Computed values

Formula	Case	Functional	Average Bader charge of Y [e]	Average Bader charge of Hf [e]	Average Bader charge of Zr [e]	Average Bader charge of O [e]
yttrium-doped Hf₀.₅Zr₀.₅O₂ in the polar Pca2_1 phase, Y on 6.25% of cation sites with compensating V_O on 1.56% of O sites	(001) film, equibiaxial strain -3%, one SQS realization, cell contents Hf₁₅Zr₁₅Y₂O₆₃	r2SCAN+rVV10	2.23	2.72	2.68	-1.36